Within r²SCAN, LaAgOTe [P4/nmm] (at 300 K) is found to have a force from third-order IFCs as % of that from second-order IFCs at classical thermal displacements of 18, a percentage contribution of four-phonon processes to the scattering of heat-carrying phonons of 13 and a tunnelling contribution as a percentage of thermal conductivity of 10.